Computed values

## clean (110) surface of molybdenum, Mo(CO)6 adsorbed on a full inhibitor layer of methanesulfonic acid (bound by MeSO3H → CH3SO3* + ½ H2; 5.9 per nm²), 1.54 nm² cell
r2SCAN+rVV10 results
smallest separation between an O atom of the molecule and an H atom of an inhibitor: 2.58 angstrom
Mo height of the precursor above the pristine layer's top heavy atom: 4.0 angstrom
net Bader charge of the adsorbed molecule: -0.02 e